DFT results

tetragonal thallium tetrafluoroaluminate (TlAlF4) [No. 140], electrons by HSE06+SOC => thermoelectric power (TEP) at 300 K with doping of 1e+18 per cubic centimetre -543 uV/K, thermoelectric power (TEP) at 300 K with doping of 1e+19 per cubic centimetre -347 uV/K, thermoelectric power (TEP) at 300 K with doping of 1e+20 per cubic centimetre -164 uV/K, thermoelectric power (TEP) at 300 K with doping of 1e+21 per cubic centimetre -51 uV/K